Relaxed structures from a DFT study of S on O's site near the interface of amorphous HfO2 on monolayer MoS2

They can include metastable forms and reference structures, such as a clean host or a free molecule. Learned potentials proposed many of the starting structures, and made any amorphous part.

A periodic cell (H16Hf92Mo32O191S65, charge +2), relaxed in HSE06+D3(BJ):
396
Lattice="12.6898 10.9897 0 -12.6898 10.9897 0 0 0 19.6023" pbc="T T T"
S -1.794 6.858 1.53
S 1.387 6.861 1.543
S 7.704 6.871 1.532
S -0.202 9.63 1.519
S 2.967 9.636 1.547
S 9.311 9.639 1.532
S 7.697 12.372 1.531
S -1.786 17.846 1.518
S -0.177 20.613 1.522
S 1.399 1.378 1.575
S -3.374 4.119 1.55
S -0.191 4.118 1.553
S 2.969 4.112 1.592
S -4.989 6.886 1.551
S 4.525 6.883 1.576
S -9.704 9.625 1.59
S -6.573 9.638 1.606
S 6.116 9.636 1.564
S -3.404 9.652 1.574
S -8.13 12.369 1.618
S -4.994 12.364 1.571
S -1.8 12.374 1.577
S 1.374 12.369 1.563
S 4.526 12.378 1.566
S 10.906 12.377 1.556
S -6.573 15.103 1.571
S -3.379 15.097 1.557
S -0.199 15.104 1.557
S 2.956 15.114 1.592
S 6.114 15.121 1.56
S 1.392 17.86 1.558
S 4.528 17.889 1.609
Mo -1.786 8.699 3.05
Mo -1.779 19.689 3.038
Mo -0.207 0.448 3.083
Mo -1.788 3.218 3.092
Mo 1.377 3.208 3.119
Mo -6.558 5.959 3.104
Mo -3.391 5.96 3.069
Mo -0.205 5.956 3.076
Mo 2.959 5.956 3.107
Mo 6.13 5.963 3.088
Mo -8.144 8.712 3.147
Mo -4.98 8.702 3.103
Mo 1.378 8.7 3.065
Mo 4.542 8.713 3.098
Mo 7.712 8.705 3.062
Mo -0.211 11.44 3.091
Mo -9.726 11.451 3.133
Mo -6.558 11.458 3.147
Mo -3.398 11.464 3.105
Mo 2.951 11.454 3.105
Mo 6.122 11.46 3.092
Mo 9.294 11.462 3.064
Mo -8.14 14.201 3.137
Mo -4.974 14.205 3.095
Mo -1.792 14.21 3.106
Mo 1.371 14.192 3.118
Mo 4.545 14.199 3.113
Mo 7.714 14.202 3.071
Mo -0.205 16.945 3.079
Mo 2.958 16.946 3.122
Mo -3.39 16.951 3.06
Mo 1.383 19.69 3.091
S 1.346 1.362 4.636
S -3.389 4.133 4.613
S -0.214 4.145 4.631
S -4.96 6.869 4.628
S -1.807 6.873 4.588
S 1.371 6.881 4.623
S 4.553 6.88 4.634
S 7.726 6.886 4.605
S -3.365 9.593 4.589
S -0.201 9.592 4.59
S 2.947 9.611 4.628
S 6.141 9.621 4.628
S 9.316 9.601 4.558
S 1.353 12.347 4.635
S -1.81 12.366 4.632
S 4.542 12.363 4.645
S 7.714 12.376 4.612
S 10.87 12.36 4.612
S -6.541 15.136 4.641
S -3.386 15.14 4.624
S -0.212 15.135 4.636
S 6.147 15.113 4.63
S -1.812 17.869 4.58
S 1.366 17.863 4.639
S -0.211 20.588 4.593
S 2.962 4.135 4.663
S -9.747 9.613 4.665
S -6.543 9.615 4.68
S -8.148 12.372 4.684
S -4.968 12.391 4.657
S 2.965 15.111 4.66
S 4.555 17.852 4.661
H -3.656 10.096 6.68
H 9.025 10.145 6.67
H -1.373 7.457 6.887
H -1.419 18.441 6.907
H -3.71 3.416 7.113
H -3.713 14.383 7.116
O -0.831 10.678 7.249
O -10.226 13.029 7.208
O 2.462 13.065 7.231
O -0.656 2.596 7.322
O -0.529 7.548 7.34
O 11.858 10.685 7.254
O 9.118 10.818 7.349
O -0.679 13.573 7.346
O -0.568 18.529 7.343
O -3.576 10.772 7.357
H -6.405 16.43 7.435
H 6.26 16.429 7.415
O -5.978 6.289 7.53
Hf -2.011 12.19 7.526
Hf 10.7 12.209 7.535
O 1.582 4.786 7.599
O 6.693 6.311 7.553
O 3.607 6.649 7.647
O 1.55 15.767 7.609
O 3.593 17.606 7.638
O -8.418 9.806 7.818
O 4.278 9.837 7.822
O -7.384 14.883 7.796
O 5.298 14.894 7.803
O -10.821 9.798 7.944
O -3.775 13.802 7.888
O 8.925 13.842 7.899
O 1.877 9.813 7.95
O -7.542 12.078 8.244
Hf 1.019 2.875 8.303
Hf 3.578 4.754 8.269
O -1.674 5.048 8.316
Hf -9.623 11.519 8.302
Hf 3.063 11.543 8.314
O 5.144 12.115 8.267
Hf 0.991 13.864 8.329
Hf 3.55 15.715 8.27
O -1.715 16.029 8.314
Hf -0.058 9.321 8.389
Hf -0.067 20.3 8.38
Hf 0.101 5.861 8.544
O -5.151 8.969 8.5
O 7.533 9.017 8.478
Hf 0.066 16.837 8.55
Hf -9.483 8.236 8.603
Hf 3.22 8.264 8.618
Hf -6.13 13.58 8.642
Hf 6.559 13.612 8.661
Hf -6.738 10.213 8.828
Hf 5.951 10.254 8.835
O 1.267 7.556 9.07
O 1.252 18.531 9.052
Hf -5.505 7.032 9.237
Hf 7.174 7.088 9.241
O 1.011 1.143 9.28
O -5.22 11.647 9.258
O 7.47 11.695 9.259
O 1.021 12.125 9.294
O -3.591 6.455 9.409
O -1.998 8.847 9.403
Hf -3.609 10.049 9.405
Hf 9.079 10.088 9.399
O -2.267 11.707 9.428
O 10.429 11.736 9.438
O -3.625 17.436 9.422
O -2.017 19.851 9.397
O -7.423 8.068 9.541
O 2.947 3.219 9.565
Hf -3.085 4.438 9.554
O 5.268 8.113 9.563
O 2.923 14.206 9.593
O -5.219 15.353 9.552
Hf -3.099 15.414 9.573
O 7.474 15.4 9.568
O 0.559 4.279 9.866
O 0.509 15.262 9.869
O 3.676 5.549 10.169
O 3.679 16.525 10.166
O 0.422 9.738 10.346
O -9.577 11.178 10.312
O 3.14 11.186 10.319
O 0.397 20.718 10.337
O -0.491 6.565 10.449
O -0.51 17.553 10.445
O -1.609 3.207 10.536
O -6.762 13.516 10.511
O 5.944 13.558 10.538
O -1.627 14.197 10.567
O 3.036 8.316 10.749
O 3.028 19.296 10.729
O 8.423 8.561 10.843
O -6.957 10.562 10.757
O 5.772 10.583 10.777
Hf -2.478 7.361 10.933
O -4.242 8.527 10.875
Hf -2.498 18.355 10.911
O -4.184 13.611 11.034
O -6.219 6.221 11.076
O 6.461 6.209 11.051
O 8.52 13.655 11.061
Hf 0.857 7.986 11.173
Hf -11.561 11.525 11.16
Hf 1.141 11.532 11.181
Hf 4.597 17.974 11.238
Hf 0.849 18.962 11.16
O -2.449 5.35 11.344
Hf 4.599 6.991 11.261
O -3.829 10.91 11.33
O 8.854 10.955 11.317
Hf -2.419 12.564 11.294
Hf 10.269 12.594 11.315
O -2.451 16.348 11.349
Hf 2.934 3.984 11.43
Hf -5.618 12.031 11.411
Hf 7.081 12.067 11.426
Hf 2.948 14.981 11.459
Hf -5.854 15.13 11.529
Hf -0.503 4.685 11.573
Hf 6.859 15.171 11.566
Hf -0.517 15.669 11.613
Hf -8.704 10.189 11.832
Hf 4.022 10.197 11.835
O 1.494 5.399 11.982
O 1.485 16.377 11.969
O 1.771 2.299 12.088
O -1.058 8.314 12.099
O 1.775 13.296 12.101
O -1.072 19.26 12.123
O -0.688 0.767 12.187
O -0.68 11.78 12.18
O -7.822 15.189 12.275
O 4.893 15.212 12.301
O -7.515 8.589 12.47
O 5.191 8.595 12.492
O -10.676 10.242 12.469
O 2.057 10.249 12.478
Hf -4.433 9.303 12.77
Hf 8.231 9.3 12.752
O -3.387 7.406 13.038
O -8.211 11.61 13.034
O -4.505 15.634 13.02
O -3.432 18.387 12.969
O 1.504 18.865 13.017
O -4.477 4.7 13.086
O 3.749 6.505 13.09
O 1.519 7.889 13.052
O 4.53 11.605 13.053
O -5.869 13.394 13.051
O 6.857 13.437 13.081
O 3.755 17.487 13.095
O -5.613 10.853 13.159
O 7.122 10.892 13.184
O -0.41 3.549 13.3
O -2.922 12.674 13.277
O 9.805 12.741 13.331
O -0.406 14.571 13.364
O 9.927 9.83 13.51
O -0.532 6.141 13.555
O -0.508 17.148 13.647
O 2.762 4.023 13.688
O -2.785 9.81 13.659
O 2.771 15.012 13.689
Hf 1.784 6.091 13.951
Hf 1.757 17.059 13.971
Hf -1.659 18.929 14.029
Hf 1.305 2.586 14.117
Hf -1.584 8.024 14.053
Hf 11.158 11.334 14.09
Hf -1.535 11.395 14.122
Hf 1.309 13.601 14.129
O 6.025 5.935 14.152
O -6.631 5.956 14.204
Hf -7.719 7.698 14.269
Hf 5.01 7.707 14.32
Hf -4.184 13.97 14.277
Hf 8.5 14.022 14.299
Hf 4.624 4.47 14.376
O -5.522 8.318 14.383
O 7.178 8.3 14.376
Hf 1.611 9.503 14.362
O -0.385 9.71 14.391
Hf -6.849 11.901 14.41
Hf 5.886 11.904 14.436
Hf 4.636 15.47 14.42
Hf -4.637 17.249 14.357
Hf 1.565 20.454 14.361
Hf -4.593 6.33 14.457
O -0.471 20.578 14.55
O -11.025 11.551 14.662
O 1.742 11.56 14.662
O -9.176 9.061 14.789
O 3.529 9.007 14.87
Hf -1.138 4.765 14.962
O -7.953 13.52 15.111
O 4.766 13.51 15.127
Hf -1.143 15.763 15.144
O -2.696 17.164 15.104
O 0.896 4.535 15.243
O -2.528 6.286 15.208
O -0.312 1.761 15.312
O -0.261 12.707 15.347
O 0.911 15.552 15.318
O 3.457 5.921 15.426
O 0.969 7.479 15.4
O -2.508 14.238 15.427
O 3.424 16.84 15.44
O 1.315 18.54 15.366
O -2.486 3.326 15.533
O -5.187 12.716 15.545
O -4.881 15.495 15.484
O -4.788 4.596 15.561
O -7.024 10.297 15.616
O 7.493 12.821 15.58
O 5.694 10.325 15.669
O -2.554 11.52 15.805
O 10.161 11.493 15.792
O 9.838 8.708 15.873
O -2.197 8.611 16.061
O 2.222 13.596 16.119
O 2.17 2.609 16.185
O -7.543 7.774 16.325
O 5.31 7.782 16.337
O -0.737 17.523 16.429
O 7.881 6.88 16.452
O -4.868 7.028 16.516
Hf -5.773 8.906 16.503
Hf 7.14 8.85 16.555
O -11.084 9.73 16.611
O 1.748 9.722 16.589
O -7.391 15.498 16.583
O 5.282 15.517 16.583
Hf 1.279 11.73 16.703
Hf -11.568 11.768 16.685
Hf -8.872 9.398 16.792
Hf 4.017 9.615 16.819
O -0.843 5.234 16.937
Hf -1.674 2.047 16.975
O -9.205 11.49 17.046
Hf -1.497 13.066 17.017
O 8.058 10.536 17.138
Hf 4.206 13.493 17.087
Hf -8.449 13.585 17.106
O -0.9 15.055 17.133
Hf -2.554 18.091 17.086
Hf 1.21 4.175 17.23
Hf 0.774 18.718 17.225
Hf -2.176 6.897 17.272
Hf 1.177 7.858 17.31
Hf -2.459 10.201 17.349
Hf 10.194 10.163 17.349
O -4.614 10.343 17.272
O 3.343 11.564 17.285
Hf 1.167 14.977 17.291
Hf -5.428 16.01 17.32
Hf -5.494 5.116 17.351
Hf 3.934 6.055 17.404
O -0.614 11.006 17.407
O 12.005 11.204 17.447
Hf 3.761 16.963 17.426
Hf -4.977 12.472 17.508
Hf 7.648 12.539 17.551
O 0.044 2.693 17.829
O 1.821 6.031 17.763
O 3.241 8.019 17.835
O 1.569 16.908 17.822
O 2.973 18.874 17.789
O -6.916 12.625 17.911
O -1.143 19.493 17.881
O 3.222 4.129 17.977
O 5.729 12.603 17.964
O 0.482 13.179 17.985
O 3.206 15.014 18.028
O -0.58 7.739 18.097
O -7.15 9.406 18.107
O 5.739 9.377 18.121
O -4.8 14.347 18.07
O 7.815 14.44 18.112
O 8.891 8.493 18.226
O -2.964 12.223 18.17
O 9.654 12.231 18.196
O -3.512 16.622 18.228
O -3.567 5.704 18.291
O 5.766 6.039 18.514
O -3.042 8.465 18.468
O 5.616 17.078 18.504
H 5.973 10.148 18.645
H -6.975 10.236 18.562
S -9.898 11.834 18.609
H -3.111 15.876 18.679
H -3.298 4.955 18.833
H -6.952 6.793 19.145
H 5.954 6.759 19.12
H -3.738 8.329 19.107
H 8.73 8.372 19.164

A periodic cell (H16Hf92Mo32O191S65, charge +1, net moment 1 μB), relaxed in HSE06+D3(BJ):
396
Lattice="12.6898 10.9897 0 -12.6898 10.9897 0 0 0 19.6023" pbc="T T T"
S -5.138 6.93 1.528
S -1.952 6.913 1.525
S 1.221 6.92 1.538
S 7.549 6.935 1.541
S -9.887 9.696 1.539
S -3.55 9.707 1.548
S -0.359 9.691 1.514
S 2.809 9.691 1.538
S -5.141 12.43 1.548
S 5.966 15.161 1.547
S -1.958 17.908 1.533
S 1.216 17.918 1.531
S -0.372 20.683 1.532
S 1.198 1.448 1.608
S -3.532 4.165 1.569
S -0.368 4.171 1.571
S 2.79 4.181 1.58
S 4.369 6.939 1.565
S -6.73 9.698 1.559
S 5.961 9.692 1.566
S 9.129 9.717 1.575
S -8.306 12.426 1.569
S -1.953 12.44 1.574
S 1.213 12.424 1.554
S 4.374 12.427 1.555
S 7.549 12.427 1.557
S 10.726 12.436 1.596
S -6.729 15.166 1.553
S -3.539 15.162 1.56
S -0.368 15.162 1.552
S 2.79 15.162 1.563
S 4.369 17.931 1.551
Mo -1.945 8.758 3.043
Mo -0.387 0.503 3.122
Mo -1.952 3.279 3.126
Mo 1.211 3.274 3.127
Mo -6.722 6.017 3.069
Mo -3.553 6.019 3.068
Mo -0.368 6.015 3.081
Mo 2.801 6.016 3.098
Mo 5.968 6.017 3.083
Mo -8.31 8.769 3.084
Mo -5.145 8.759 3.065
Mo 1.218 8.76 3.059
Mo 4.38 8.769 3.092
Mo 7.542 8.759 3.081
Mo -9.891 11.512 3.102
Mo -6.722 11.515 3.102
Mo -3.556 11.521 3.088
Mo -0.368 11.499 3.087
Mo 2.791 11.512 3.095
Mo 5.96 11.516 3.098
Mo 9.124 11.524 3.113
Mo -8.306 14.255 3.104
Mo -5.137 14.259 3.085
Mo -1.953 14.269 3.108
Mo 1.209 14.25 3.103
Mo 4.382 14.256 3.092
Mo 7.55 14.26 3.089
Mo -3.555 17.006 3.074
Mo -0.366 17.004 3.073
Mo 2.797 17.003 3.08
Mo -1.951 19.747 3.062
Mo 1.215 19.751 3.063
S 1.202 1.42 4.645
S -3.561 4.206 4.632
S -5.139 6.937 4.602
S -1.971 6.94 4.589
S 1.218 6.941 4.617
S 4.391 6.936 4.627
S 7.554 6.933 4.614
S -3.541 9.649 4.565
S -0.362 9.649 4.581
S 9.142 9.646 4.587
S -9.898 9.667 4.622
S -6.717 9.67 4.628
S 2.786 9.672 4.62
S 5.967 9.678 4.636
S -8.306 12.423 4.645
S -5.139 12.435 4.633
S -1.97 12.418 4.629
S 1.199 12.41 4.628
S 4.375 12.429 4.635
S 7.531 12.44 4.643
S -6.714 15.182 4.624
S -3.555 15.187 4.628
S -0.365 15.195 4.631
S 2.807 15.178 4.631
S 5.968 15.188 4.616
S -1.967 17.917 4.595
S 1.221 17.922 4.61
S 4.389 17.921 4.612
S -0.364 20.627 4.603
S -0.369 4.215 4.652
S 2.815 4.192 4.651
S 10.709 12.421 4.657
H 9.014 10.128 6.684
H -3.684 10.152 6.662
H -1.41 7.424 6.923
H -1.411 18.44 6.94
H -3.677 3.399 7.127
H -3.683 14.41 7.132
O -0.811 10.691 7.237
O 2.483 13.03 7.197
O -10.204 13.05 7.237
O -0.642 2.583 7.344
O -0.547 7.522 7.334
O 11.889 10.683 7.264
O -3.548 10.813 7.345
O -0.635 13.581 7.314
O -0.545 18.526 7.347
O 9.146 10.792 7.365
H -6.405 16.417 7.44
O 6.731 6.282 7.542
Hf -1.977 12.212 7.529
Hf 10.711 12.196 7.549
H 6.307 16.418 7.454
O 1.59 4.771 7.631
O -5.957 6.293 7.564
O 1.601 15.773 7.605
O 3.623 6.605 7.676
O 3.64 17.624 7.652
O -8.39 9.827 7.823
O 4.295 9.815 7.802
O -7.368 14.879 7.82
O 5.332 14.879 7.802
O 1.889 9.803 7.925
O -3.737 13.822 7.899
O 8.957 13.802 7.894
O -10.79 9.806 7.956
Hf 1.023 2.866 8.342
Hf 3.585 4.713 8.317
O -1.679 5.036 8.326
Hf -9.601 11.533 8.328
Hf 3.085 11.525 8.3
O -7.527 12.101 8.272
O 5.166 12.084 8.255
Hf 1.037 13.863 8.304
Hf 3.598 15.731 8.281
O -1.681 16.021 8.317
Hf -0.05 9.309 8.356
Hf -0.035 20.298 8.391
O -5.137 9.011 8.465
O 7.562 8.986 8.481
Hf 0.104 5.843 8.567
Hf 3.229 8.249 8.594
Hf -9.445 8.252 8.618
Hf 0.101 16.829 8.551
Hf -6.098 13.596 8.675
Hf 6.583 13.581 8.656
Hf -6.721 10.244 8.848
Hf 5.968 10.215 8.832
O 1.269 7.557 9.043
O 1.287 18.531 9.046
Hf 7.209 7.048 9.239
Hf -5.482 7.089 9.247
O 1.056 1.126 9.307
O -5.198 11.677 9.253
O 7.488 11.659 9.262
O 1.05 12.13 9.277
O -3.593 6.428 9.423
O -1.991 8.843 9.374
Hf -3.589 10.074 9.386
Hf 9.102 10.06 9.406
O -2.234 11.716 9.427
O 10.451 11.713 9.448
O -3.58 17.432 9.42
O -1.981 19.84 9.404
O 5.297 8.094 9.534
O 2.945 3.194 9.622
Hf -3.059 4.413 9.585
O -7.388 8.103 9.56
O 2.961 14.198 9.567
O 7.513 15.331 9.567
O -5.191 15.373 9.571
Hf -3.066 15.411 9.584
O 0.522 4.261 9.868
O 0.54 15.247 9.854
O 3.728 5.494 10.209
O 3.728 16.511 10.175
O 0.409 9.752 10.305
O -9.514 11.167 10.336
O 3.151 11.168 10.309
O 0.439 20.713 10.346
O -0.465 17.539 10.443
O -0.442 6.555 10.475
O -6.732 13.536 10.542
O 5.957 13.522 10.529
O -1.592 3.186 10.599
O -1.592 14.188 10.569
O 3.051 8.302 10.706
O 3.068 19.276 10.736
O -4.236 8.538 10.824
O -6.899 10.584 10.787
O 5.771 10.552 10.768
Hf -2.458 7.354 10.901
O 8.459 8.536 10.852
Hf -2.456 18.344 10.922
O -4.149 13.628 11.043
O -6.191 6.206 11.051
O 6.486 6.211 11.056
O 8.546 13.605 11.074
Hf 4.622 6.994 11.235
Hf 0.882 8.02 11.151
Hf -11.502 11.509 11.191
Hf 1.158 11.527 11.16
Hf 0.887 18.953 11.157
O -2.404 5.352 11.345
O -3.817 10.925 11.305
O 8.877 10.923 11.324
Hf -2.391 12.563 11.305
Hf 10.3 12.55 11.333
Hf 4.627 17.967 11.264
Hf 7.095 12.035 11.418
Hf -5.581 12.06 11.443
O -2.409 16.341 11.354
Hf 3.02 3.932 11.512
Hf 2.994 14.949 11.451
Hf -0.469 4.661 11.626
Hf 6.877 15.14 11.55
Hf -5.82 15.151 11.575
Hf -0.471 15.654 11.614
Hf 4.021 10.192 11.844
Hf -8.632 10.197 11.874
O 1.536 5.285 12.012
O 1.54 16.342 11.958
O 1.831 2.262 12.147
O -1.042 8.301 12.089
O 1.817 13.269 12.085
O -1.028 19.244 12.116
O -0.636 0.751 12.187
O -0.649 11.769 12.175
O -7.759 15.147 12.349
O 4.928 15.195 12.292
O 2.029 10.189 12.437
O -7.431 8.591 12.464
O 5.174 8.584 12.492
O -10.61 10.199 12.466
Hf -4.43 9.296 12.734
Hf 8.282 9.289 12.758
O -4.443 4.66 13.036
O 3.753 6.484 13.031
O -3.388 7.397 12.956
O 1.531 7.833 13.011
O 4.544 11.617 13.028
O -4.452 15.657 13.043
O -3.392 18.379 12.985
O 1.556 18.823 13.001
O -8.143 11.614 13.087
O -5.814 13.408 13.087
O 6.886 13.411 13.073
O 3.818 17.496 13.122
O -5.552 10.869 13.183
O 7.132 10.858 13.163
O -2.884 12.687 13.288
O 9.872 12.703 13.345
O -0.328 3.572 13.394
O -0.354 14.555 13.351
O -2.748 9.835 13.524
O 9.981 9.81 13.511
O -0.498 6.127 13.615
O 2.826 14.979 13.675
O -0.455 17.129 13.651
O 2.832 3.975 13.779
Hf 1.835 6.042 13.956
Hf -1.64 8.014 14
Hf 1.827 17.019 13.964
Hf -1.605 18.916 14.04
O 6.077 5.944 14.092
Hf 11.242 11.299 14.104
Hf -1.507 11.382 14.116
Hf 1.35 13.567 14.121
Hf 1.339 2.564 14.181
O -6.594 5.922 14.183
Hf -7.598 7.711 14.293
Hf 4.968 7.654 14.294
Hf -4.126 14.01 14.306
Hf 8.558 13.991 14.269
Hf -4.565 6.275 14.395
O -5.446 8.28 14.37
O 7.185 8.31 14.377
Hf 1.589 9.433 14.354
Hf 5.911 11.885 14.416
Hf 4.684 15.442 14.429
Hf -4.594 17.28 14.392
Hf 1.648 20.386 14.351
Hf 4.708 4.452 14.483
O -0.428 9.638 14.466
Hf -6.766 11.883 14.469
O -0.383 20.553 14.518
O -10.974 11.485 14.648
O 1.743 11.5 14.636
O -9.082 9.042 14.787
O 3.529 9.031 14.816
Hf -1.025 4.84 15.11
O -2.575 6.251 15.123
O 4.819 13.479 15.132
O -2.625 17.188 15.127
Hf -1.081 15.758 15.164
O 1.138 7.479 15.347
O -0.214 12.711 15.328
O -7.865 13.497 15.278
O 0.972 15.516 15.304
O 1.393 18.481 15.346
O -0.247 1.684 15.355
O 0.985 4.548 15.393
O 3.517 5.977 15.37
O -2.448 14.241 15.442
O -2.419 3.373 15.499
O -4.782 4.524 15.508
O 7.575 12.735 15.546
O -4.765 15.561 15.525
O 3.477 16.774 15.465
O -6.891 10.245 15.621
O 5.682 10.32 15.644
O -5.138 12.779 15.571
O 10.215 11.423 15.783
O -2.479 11.508 15.807
O -2.634 8.682 15.878
O -2.626 19.688 15.883
O 2.286 13.548 16.088
O 2.165 2.5 16.217
O -7.38 7.753 16.32
O 5.231 7.775 16.334
O 5.462 4.786 16.464
O -4.765 6.915 16.48
O 7.928 7.006 16.509
Hf 7.023 8.893 16.5
O -0.63 17.455 16.48
Hf -5.567 8.878 16.555
O -11.02 9.621 16.602
O 1.645 9.646 16.583
O 5.347 15.47 16.585
Hf -11.404 11.599 16.684
Hf 1.29 11.682 16.684
O -0.682 6.089 16.774
Hf -8.719 9.409 16.788
Hf 3.89 9.532 16.805
Hf -1.655 2.048 16.928
O -9.227 11.369 17.043
Hf -1.434 13.052 17.027
Hf -2.434 7.051 17.13
Hf 4.241 13.407 17.083
O -0.814 15.027 17.144
Hf -2.414 18.109 17.112
O 8.12 10.39 17.183
O -4.556 10.479 17.184
Hf -8.479 13.257 17.2
Hf 0.912 18.657 17.231
Hf -5.433 5.024 17.323
Hf 0.909 7.685 17.256
Hf -2.38 10.154 17.326
O 3.331 11.497 17.287
Hf 1.254 14.938 17.276
Hf -5.396 16.103 17.347
Hf 1.378 4.055 17.388
Hf 3.985 6.083 17.372
Hf 10.342 10.145 17.378
O -0.591 11.092 17.408
Hf 3.856 16.911 17.438
O 12.125 11.317 17.542
Hf 7.703 12.431 17.513
Hf -4.908 12.522 17.536
O -0.494 3.469 17.625
O 3.47 4.088 17.837
O 3.076 7.965 17.776
O -0.947 8.392 17.835
O 3.109 18.842 17.769
O 1.815 5.937 17.851
O 5.778 12.499 17.939
O 1.702 16.848 17.86
O -0.895 19.509 17.863
O -6.855 12.477 17.986
O 0.583 13.166 17.991
O 3.294 14.934 18.033
O -6.985 9.39 18.105
O 5.632 9.411 18.098
O 7.867 14.333 18.062
O -4.88 14.412 18.13
O -3.482 5.603 18.227
O 9.694 12.159 18.17
O -2.917 12.269 18.182
O -3.407 16.625 18.203
O -3.55 8.479 18.291
O 9.302 8.517 18.423
O -6.97 6.038 18.511
O 5.776 6.133 18.546
H 5.818 10.25 18.533
H -6.813 10.263 18.48
H -3.013 15.839 18.585
H -3.113 4.862 18.713
S 1.935 1.908 18.947
H -6.803 6.798 19.073
H 5.953 6.872 19.131
H -3.68 8.39 19.235
H 9.528 8.327 19.335
